Formula; Symmetry; System; Method; Result; measured
Mg3Sb2 (magnesium antimonide); P-3m1, #164; -; B3LYP; theoretical Eg^dir 2.255 eV; -
V2CP MAX phase; P6_3/mmc, #194; -; GGA-PBEsol; ΔHf -0.81 eV/atom; -
Zn2MgSeTe2; Imm2, #44; -; r²SCAN+D3(BJ)-ATM+SOC; average volume per atom 27.6 Å³ per atom; -
AuAgNi8; P2/m, #10; -; PBEsol+DMFT; "maximum long-time d-shell magnetic moment in the paramagnetic phase 0.412 Bohr magnetons; highest instantaneous on-site magnetic moment of the d electrons 1.044 Bohr magnetons; quasiparticle mass enhancement 2.688"; -
Lu2YLa3Se3S3; Cm, #8; -; HSE; "DOS near EF (about ±0.4 eV) 0.342 states/eV per atom; enthalpy of mixing ΔH_mix from the R3m end members LaYSeS and LaLuSeS 0.943 meV per atom"; -
Al2In3P4Sb; Imm2, #44; -; HISS+SOC; "theoretical Eg^dir 1.625 eV; hole effective mass (harmonic mean over directions) 0.356 m₀"; -
CsScS2; P63/mmc; at 3 GPa; GGA-PBEsol; average volume per atom 23.5 Å³ per atom; -
Au2Ir; I4/mmm, #139; -; optB88-vdW; average volume per atom 16.8 Å³ per atom; -
Mn3Al2Zr; P4/mmm, #123; -; r²SCAN; "DOS near EF (about ±0.2 eV) 0.618 states/eV per atom; electron spin polarization in an energy window around EF -31.57 %; highest spin moment of any atom 3.609 Bohr magnetons"; -
Cu2O; P43212; -; SevenNet-0 (machine-learned potential); ΔHf -0.39 eV/atom; Cu2O (cubic, Pn-3m): formation enthalpy = -168.6 kJ/mol
theta-tantalum mononitride; -; (10-10) in-plane biaxial strain of -0.75%; MS-B86bl; "DOS near EF (about ±0.2 eV) 0.030 states/eV per atom; strain energy per atom 3.312 meV per atom; mean in-plane stress σ∥ (positive = tensile) -6.146 GPa"; -
GeSn6C; P3m1, #156; -; v2-sregTM; DOS near EF (about ±0.2 eV) 0.331 states/eV per atom; -